{"compound": "intermetallic PdNiCu", "space_group": "I4mm, no. 107", "system": "(110) surface, 5.6 Å film", "method": "MACE-MPA-0 (machine-learned potential)", "surface energy σ [J/m²]": 1.55}
{"compound": "C2 Hf3 Nb1 Si2", "space_group": "P3m1, no. 156", "system": "(11-20) surface, 8.0 Å film", "method": "r2SCAN meta-GGA", "surface energy σ [J/m²]": 2.26}
{"compound": "AgCuIn2Te4 (silver copper indium telluride)", "space_group": "I-42m, no. 121", "system": "(100) surface, 9.5 Å film", "method": "PET-OMat-S (machine-learned potential)", "surface energy σ [J/m²]": 0.57}
{"compound": "TlSe-type KInS2", "system": "(100) surface, 15.4 Å film", "method": "PBEsol+D3", "remark": "doubtful: it includes the strain energy of another functional's geometry", "surface energy σ [J/m²]": 0.48}
{"compound": "Ta2Mo2C3 (tantalum molybdenum carbide)", "space_group": "C2/m, no. 12", "system": "(001) surface, 5.2 Å film", "method": "HSE06 hybrid DFT", "remark": "doubtful: it includes the strain energy of another functional's geometry", "surface energy σ [J/m²]": 2.40}
{"compound": "intermetallic MgNi2Al", "space_group": "Fm-3m, no. 225", "system": "(110) surface, 6.2 Å film", "method": "HISS", "remark": "doubtful: it includes the strain energy of another functional's geometry", "surface energy σ [J/m²]": 1.51}
{"compound": "intermetallic IrRh2", "space_group": "I41/amd, no. 141", "system": "(001) surface, 5.7 Å film", "method": "PET-MAD-S 1.6 (machine-learned potential)", "surface energy σ [J/m²]": 2.91}
{"compound": "intermetallic ZrAgZn2", "space_group": "Fm-3m, no. 225", "system": "(110) surface, 9.0 Å film", "method": "r2SCAN meta-GGA", "surface energy σ [J/m²]": 1.38}
{"compound": "intermetallic MgSc3Pd2", "space_group": "P4/mmm, no. 123", "system": "(110) surface, 4.7 Å film", "method": "HSE06 hybrid DFT", "remark": "doubtful: it includes the strain energy of another functional's geometry", "surface energy σ [J/m²]": 1.19}
{"compound": "intermetallic AuAg2Sn", "space_group": "I-4m2, no. 119", "system": "(100) surface, 6.5 Å film", "method": "MACE-MPA-0 (machine-learned potential)", "surface energy σ [J/m²]": 0.63}
{"compound": "intermetallic NiBi2", "space_group": "Pa-3, no. 205", "system": "(110) surface, 9.2 Å film", "method": "DFT-LDA", "remark": "doubtful: it includes the strain energy of another functional's geometry", "surface energy σ [J/m²]": 0.81}
{"compound": "Cd2ZnSe3 (cadmium zinc selenide)", "space_group": "P31m, no. 157", "system": "(10-10) surface, 6.3 Å film", "method": "Stillinger-Weber (force field)", "surface energy σ [J/m²]": 0.83}
{"compound": "Ti3GaO", "space_group": "Cmcm", "system": "(110) surface, 11.8 Å film", "method": "r2SCAN meta-GGA", "surface energy σ [J/m²]": 2.15}
{"compound": "In3Al2P4Sb", "space_group": "R3m", "system": "(11-20) surface, 4.1 Å film", "method": "PET-OMAD-S (machine-learned potential)", "surface energy σ [J/m²]": 0.59}
{"compound": "ZrTaC2 (zirconium tantalum carbide)", "space_group": "P4/nmm, no. 129", "system": "(100) surface, 8.0 Å film", "method": "MS1", "remark": "doubtful: it includes the strain energy of another functional's geometry", "surface energy σ [J/m²]": 3.11}
{"compound": "Co3 Ge3 Pd1 Si1", "space_group": "Cm, no. 8", "system": "(010) surface, 5.4 Å film", "method": "DFT (PBEsol)", "remark": "doubtful: the cell's symmetry or starting geometry may have kept it from a lower structure", "surface energy σ [J/m²]": 1.58}
{"compound": "Sc3 Si1 Te2", "space_group": "C2/m, no. 12", "system": "(010) surface, 18.0 Å film", "method": "DFT (PBEsol)", "surface energy σ [J/m²]": 1.45}
{"compound": "intermetallic LaYAgZn", "space_group": "P4mm, no. 99", "system": "(110) surface, 7.7 Å film", "method": "HSE06 hybrid DFT", "remark": "doubtful: it includes the strain energy of another functional's geometry", "surface energy σ [J/m²]": 0.95}
{"compound": "CoNi2InSb (cobalt nickel indium antimonide)", "space_group": "P-6m2, no. 187", "system": "(11-20) surface, 6.2 Å film", "method": "r²SCAN+rVV10", "surface energy σ [J/m²]": 1.50}
{"compound": "Zr4ZnInC2", "space_group": "P-6m2", "system": "(11-20) surface, 8.3 Å film", "method": "PET-OMat-S (machine-learned potential)", "surface energy σ [J/m²]": 1.69}
{"compound": "TaRu5Si4 (tantalum ruthenium silicide)", "space_group": "P4/mmm, no. 123", "system": "(110) surface, 8.2 Å film", "method": "r2SCAN meta-GGA", "surface energy σ [J/m²]": 2.12}
{"compound": "intermetallic Ta2Al", "space_group": "I4/mcm, no. 140", "system": "(101) surface, 9.9 Å film", "method": "WC", "remark": "doubtful: it includes the strain energy of another functional's geometry", "surface energy σ [J/m²]": 2.62}
{"compound": "intermetallic MgZr4Cu", "space_group": "P4/mmm, no. 123", "system": "(110) surface, 8.8 Å film", "method": "EAM (force field)", "surface energy σ [J/m²]": 1.54}
{"compound": "ordered Hf0.5Ti0.5N", "space_group": "P63/mmc, no. 194", "system": "(11-20) surface, 7.7 Å film", "method": "r²SCAN+SOC", "remark": "doubtful: it includes the strain energy of another functional's geometry", "surface energy σ [J/m²]": 2.77}
{"compound": "ilmenite-type ZnTiO3", "space_group": "R-3", "system": "(10-11) surface, 16.7 Å film", "method": "rigid-ion Morse (force field)", "surface energy σ [J/m²]": 1.66}
{"compound": "intermetallic Fe5Pt4Pd", "space_group": "P4/mmm, no. 123", "system": "(110) surface, 7.6 Å film", "method": "HSE03", "remark": "doubtful: it includes the strain energy of another functional's geometry", "surface energy σ [J/m²]": 1.93}
{"compound": "LaHfNbN3 (lanthanum hafnium niobium nitride)", "space_group": "P21/m, no. 11", "system": "(100) surface, 16.7 Å film", "method": "DFT (PBEsol)", "surface energy σ [J/m²]": 2.27}
{"compound": "MgPb2Sn2S5 (magnesium lead tin sulfide)", "space_group": "R3m, no. 160", "system": "(11-20) surface, 6.0 Å film", "method": "r2SCAN meta-GGA", "surface energy σ [J/m²]": 0.44}
{"compound": "Al3BNP3", "space_group": "Cm", "system": "(010) surface, 5.2 Å film", "method": "DFT (PBEsol)", "surface energy σ [J/m²]": 0.86}
{"compound": "intermetallic Y3Ru2Au", "space_group": "P4/mmm, no. 123", "system": "(110) surface, 7.2 Å film", "method": "r²SCAN+D3(BJ)+SOC", "surface energy σ [J/m²]": 1.82}
{"compound": "Sr5CaO6 (strontium calcium oxide)", "space_group": "C2/m, no. 12", "system": "(010) surface, 10.8 Å film", "method": "rigid-ion Morse (force field)", "surface energy σ [J/m²]": 1.08}
{"compound": "intermetallic SrAg2GaSn", "space_group": "Imm2, no. 44", "system": "(010) surface, 4.5 Å film", "method": "BLYP", "remark": "doubtful: it includes the strain energy of another functional's geometry", "surface energy σ [J/m²]": 0.52}